Simulation summary

At the r²SCAN level, a neutral strontium monovacancy (site 1 of 2) in SeSr₆Te₅ (C2/m, monoclinic) (36-atom cell) (remark: doubtful: the moment doesn't fit the electron count, so bands are partly filled on this k-mesh) shows a net spin moment of the cell of 1.25 μB and a largest spin moment on one atom of 0.187 μB.
At the GGA-PBEsol level, the (101̄0) surface plane of Cu₇Ni₂ (P3̄1m, trigonal) (7.5 Å film) shows a surface energy of 2.24 J/m2.
According to GGA-PBEsol, the (110) surface plane of BaCa₂Mg (P4mm, tetragonal) (5.8 Å film) has a work function of 2.65 eV.
At the MACE-MPA-0 (machine-learned potential) level, carbon on the arsenic site (site 2 of 3) in As₇Ga₆In (R3, rhombohedral) (1 in 14) shows a substitution energy of 2.35 eV.